Simulation summary

Crystal & Case & Theory & Remark & Initial-state O 1s binding energy relative to the average for oxygen in the defect-free film [eV] & O 1s binding energy shift without final-state effects, relative to the same atom in the absence of the defect [eV] \\
\hline
low-density amorphous InGaZnO$_4$ (4.75 g/cm³) & O atom (bonded to 1 Ga and 2 Zn; 3.58 Å from the defect) at an O vacancy holding one H (charge -1; as H on metal; the missing O was bonded to 2 In and 1 Ga; nearest metals Ga at 1.7 Å, In at 2.6 Å, Ga at 3.2 Å, Zn at 3.3 Å and In at 3.5 Å) & r2SCAN & not checked against measurements; a learned potential made the glass; it may ionize in a larger cell; metals trap two of the electrons, and in HSE06 such forms are almost never as stable as charge +1; without the cell's charged background, about 0.2 eV higher per unit of positive charge; with the core hole its sign may differ & 0.39 & 0.04 \\